Simulation summary

LiSc2BiO6 [R3, No. 146], under biaxial strain of -2.25% in the (0001) plane / BEEF-vdW (remark: doubtful) / conduction-band effective mass 0.78 mₑ
Cs2NaLaF6 [I4/m, No. 87] / hybrid DFT (HSE06) (remark: doubtful: it includes the strain energy of another functional's geometry) / ΔHf -3.4 eV atom⁻¹
Ni2CuGa [P4/mmm] / SCAN+rVV10 / average DOS within approximately ±0.2 eV of the Fermi level 0.311 states/eV per atom
In2B2PAs3 [Cm], +1.5% biaxial strain in the (010) plane / DFT (PBEsol) / strain energy per atom 4.827 meV/atom / mean in-plane normal stress in the tension-positive convention 2.681 GPa
PdCuSn [P4/nmm, No. 129] / MACE-MPA-0 (machine-learned potential) / elastic modulus C44 11.75 GPa / ν_VRH 0.415 / longitudinal acoustic velocity (polycrystalline average) 3.603 km/s / aggregate shear-wave velocity VS 1.372 km/s / θD from elastic constants 179.6 K
hcp copper [P6_3/mmc, No. 194], (0001) biaxial strain, ε∥ = +4.5%, ε⊥ = 0 / DFT (PBEsol) / average DOS within approximately ±0.2 eV of the Fermi level 0.333 states/eV per atom / Fermi-surface average of vF 9.488 10⁵ m/s / strain energy per atom 46.71 meV/atom / mean in-plane normal stress in the tension-positive convention 13.18 GPa
FeSbO4 (iron antimonate) [I4_1md, No. 109] / DFT (r2SCAN) / density 6.186 g/cm^3 / mean nearest-neighbour (NN) spacing 1.941 angstrom / length of lattice vector a 6.551 angstrom / c-axis length 6.046 angstrom / mean distance d_avg of the 6 nearest atoms from the Sb site 1.997 angstrom; vs expt.: FeSbO4 (rutile, P42/mnm): density 6 g/cm³ (powder)
Na3TaO4 (sodium orthotantalate) [I-42m, No. 121] / DFT (PBEsol) / mean atomic volume 16 Å3/atom